DFT results

We ran SevenNet-l3i5 (machine-learned potential) on monoclinic RhCo5 (C2/m) and found that its bulk modulus is 207 GPa.